DFT results

With PBEsol on HSE06 geometries, we obtain for a substitutional Pd impurity at the Al site in AlN (charge -1, spin 1, about Cs symmetry, nucleus: Al with 4 N at 1.85 to 1.91 Å, 3.09 Å from the atom with the most spin, mean of 2 alike) (remark: the isotropic part lacks core polarization) an isotropic ²⁷Al hyperfine coupling a of -2.88 MHz and an axial ²⁷Al hyperfine coupling b (A∥ = a + 2b) of 0.38 MHz.